{"formula": "GaAs/Si0.125Ge0.875 on GaAs(110)", "xc": "HSE06 + SOC", "remark": "this method failed a lab check: barrier for electrons", "electron barrier from the first layer into the second [eV]": -0.0382}
{"formula": "CdCl₂ (0001) [R-3m] contacted by Au (111) [Fm-3m]", "xc": "r²SCAN+rVV10 with HSE06 band edges", "remark": "this method failed a lab check: a barrier's change between two metals on one substrate", "electron barrier [eV]": 0.861, "hole barrier [eV]": 4.00}
{"formula": "BaO (100) [Fm-3m]/CsO (011) [Immm] junction", "xc": "r²SCAN+rVV10 with HSE06 band edges", "valence offset (film less substrate) [eV]": -0.981, "conduction offset (film less substrate) [eV]": -0.982}
{"formula": "Ge/Si0.9375Ge0.0625 on Si(001)", "xc": "HSE06 + SOC", "electron barrier from the first layer into the second [eV]": -0.377, "hole barrier from the first layer into the second [eV]": 0.995, "theoretical first layer's gap [eV]": 0.455, "theoretical second layer's gap [eV]": 1.07}
{"formula": "LiF (100) [Fm-3m] covered by Ni₃P (110) [I-4]", "xc": "r²SCAN+rVV10", "remark": "this method failed a lab check: work of separation", "work of separation [J/m²]": 0.380}
{"formula": "PrGaSi", "sg": "P-6m2", "xc": "DFT (r2SCAN)", "shear modulus [GPa]": 55, "Young's modulus [GPa]": 136}
{"formula": "Im-3m Fe(100) on Pm-3m KMgF3(100)", "xc": "r²SCAN+rVV10", "shortest distance across [Å]": 2.36, "interface dipole [eV]": 1.46}
{"formula": "BiFeO₃ (11-20) [R3c] contacted by MgB₂ (10-11) [P6/mmm]", "xc": "r²SCAN+rVV10 with HSE06 band edges", "remark": "this method failed a lab check: a barrier's change between two metals on one substrate", "electron barrier [eV]": 0.803, "hole barrier [eV]": 2.58}
{"formula": "LaYO₃/BiLuO₃ interface, coherently strained to (001)-oriented LaYO₃", "xc": "a dielectric-dependent hybrid + SOC", "remark": "this method failed a lab check: barrier for electrons", "electron barrier from the first layer into the second [eV]": -2.47}
{"formula": "InP (110)–Be interface", "xc": "r²SCAN with HSE06 band edges", "remark": "this method failed a lab check: a barrier's change between two contacts on one III–V crystal; this method failed a lab check: a barrier's change between two nitrides or other such compounds on Si or Ge", "electron barrier [eV]": -0.00770, "hole barrier [eV]": 1.34}
{"formula": "Zn₂InSbO₆", "sg": "R3", "xc": "DFT (r2SCAN)", "density [g/cm³]": 6.79, "energy above competing phases [meV/atom]": 13, "cohesive energy [eV/atom]": 4.17}
{"formula": "YScO₃ (yttrium orthoscandate)", "sg": "R-3", "xc": "DFT (r2SCAN)", "formation energy [eV/atom]": -3.81}
{"formula": "GaAs/AlAs interface, coherently strained to (110)-oriented In₀.₄₃₂Ga₀.₅₆₈As", "measured": "the interface of AlAs with GaAs: valence band offset = 0.4 eV (in size, (110) face, GaAs grown on AlAs at 580 C, XPS); the interface of GaAs with AlAs: conduction band offset = 0.29 eV (AlAs's edge is the higher, 300 K)", "xc": "HSE06 + SOC", "electron barrier from the first layer into the second [eV]": 0.633, "hole barrier from the first layer into the second [eV]": 0.553, "theoretical first layer's gap [eV]": 0.664, "theoretical second layer's gap [eV]": 1.85}
{"formula": "P63/mmc Nb2AlC(0001) on P63mc GaN(10-10)", "xc": "r²SCAN+rVV10 with HSE06 band edges", "remark": "this method failed a lab check: a barrier's change between two metals on one substrate", "electron barrier [eV]": 1.08, "hole barrier [eV]": 2.12}
{"formula": "R-3m YOF(0001) on Cmcm La3TaO7(110)", "xc": "r²SCAN+rVV10 with HSE06 band edges", "valence offset (film less substrate) [eV]": -1.23, "conduction offset (film less substrate) [eV]": 0.501}
{"formula": "BaZrO₃ (100) [Pm-3m] covered by TiRu (100) [Pm-3m]", "xc": "r²SCAN+rVV10", "shortest distance across [Å]": 2.12, "interface dipole [eV]": 0.385}
{"formula": "Co (0001) in contact with WO₃ (−101)", "xc": "r²SCAN+rVV10", "spacing [Å]": 1.37}
{"formula": "KCl (110) [Fm-3m]/CsICl₂ (01-12) [R-3m] junction, coincidence cell 2", "xc": "r²SCAN+rVV10 with HSE06 band edges", "valence offset (film less substrate) [eV]": -1.08, "conduction offset (film less substrate) [eV]": 2.30}
{"formula": "AgAlTe₂ (101) [I-42d] covered by MgBe₂N₂ (10-11) [P-3m1]", "xc": "r²SCAN+rVV10", "work of separation [J/m²]": 0.443, "shortest distance across [Å]": 1.89, "interface dipole [eV]": -1.31}
{"formula": "monolayer PtTe2 on TaSe2", "xc": "r²SCAN+rVV10", "unrelaxed work of separation [J/m²]": 0.330, "spacing [Å]": 3.36, "work function of the contact [eV]": 5.64, "change of vacuum level on adding the sheet [eV]": -0.731}
{"formula": "RuP₂ (101) [Pnnm] covered by OsP₂ (101) [Pnnm]", "xc": "r²SCAN+rVV10", "work of separation [J/m²]": 4.00, "shortest distance across [Å]": 2.37, "interface dipole [eV]": -0.00576}
{"formula": "In₂ClF", "sg": "Pmc2₁", "xc": "r²SCAN+rVV10", "net magnetic moment [μB/atom]": 0.00}
{"formula": "WSeTe on MoSe2", "xc": "r²SCAN+rVV10", "binding energy [meV/Å²]": 17.8, "spacing [Å]": 3.73, "interface dipole [eV]": -0.123}
{"formula": "F-43m GaAs(111)A on R3m InSe(0001), fit 2", "xc": "r²SCAN+rVV10", "work of separation [J/m²]": 0.370, "shortest distance across [Å]": 2.99, "interface dipole [eV]": 0.227}